First-principles data

MnV3Zr2 [R-3m, #166] / r²SCAN / DOS(EF): 0.80 per eV per atom
C8H20BNaO4 [P21212] / r2SCAN+rVV10 / electron m* (∥ b): 1.1 m_0 / me* along a: 1.2 m_0 / me* along c: 5.2 m_0
Ga5Zn6Ag [Pmmm, #47] / r²SCAN / formation energy per atom: 0.07 eV per atom
C6H4ClNO3 [P2_1/c, #14] / r2SCAN+rVV10 / effective mass of electrons: 2.70 m_0
CrB-type CoY / r²SCAN / Y-4d N(EF) per eV per Y atom: 0.23 / Co-3d N(EF) per eV per Co atom: 0.17
GaCu8 [I4/mmm, #139] / r²SCAN / elastic shear modulus: 52.4 GPa / tensile modulus: 141 GPa / lateral contraction ratio ν: 0.35 / calculated density: 9.08 g/cm³ / modulus of hydrostatic compression: 157 GPa / universal anisotropy: 2.1
Ca2AsPO7 [Cm, #8] / r²SCAN / elastic shear modulus: 39.5 GPa / tensile modulus: 103 GPa / lateral contraction ratio ν: 0.30 / calculated density: 3.29 g/cm³ / modulus of hydrostatic compression: 83.9 GPa / universal anisotropy: 1.8
IrHfLa [P4/nmm, #129] / r²SCAN / formation energy per atom: -0.78 eV per atom